AgCu7O4 (R-3m)
functional: PBE
me*: 1.00 m₀

LaAlNb2O8 (C2)
functional: PBE
me*: 2.54 m₀

Cs2Pb2Cl3Br3 (Pmm2)
functional: r2SCAN
remark: doubtful: the result may have an error that comes from the set-up or the analysis
me*: 0.26 m₀

WMoSeSTe2 (P3m1)
functional: rev-vdW-DF2
remark: doubtful
me*: 0.54 m₀

AlN, sheet
functional: revPBE+D3(BJ)
me*: 0.48 m₀

K2Te3 (Pnma), +2.4% shear strain between [010] and [001]
functional: PBE+D3(BJ)
me*: 0.20 m₀

Si2GeO6 (C2), +2.25% biaxial strain in the (001) plane, other dimensions held
functional: PBEsol
me*: 0.54 m₀

cubic SrSnO3, at 5 GPa
functional: MS2
me*: 0.22 m₀

Ga4TeSeS2 (P3m1)
functional: rVV10
remark: doubtful: the gap is so narrow that the bands may be inverted
me*: 0.12 m₀

MgB2H8 (P4_2nm)
functional: optB86b-vdW
me*: 0.62 m₀

ScSbSe2Te (R3m)
functional: MS2
me*: 1.02 m₀

ordered Sn0.5Si0.5C (R3m)
functional: GLLB-SC
me*: 0.33 m₀

MgCa2TeO6 (Fm-3m)
functional: PBEsol
me*: 0.39 m₀

ordered Zr0.5Ti0.5O2 (Cm)
functional: GLLB-SC
remark: doubtful
me*: 6.21 m₀

PbCdF4 (P4/mmm), -1.5% uniaxial strain along [110]
functional: GLLB-SC
me*: 0.59 m₀

CsKTeCl6 (F-43m)
functional: WC
me*: 0.67 m₀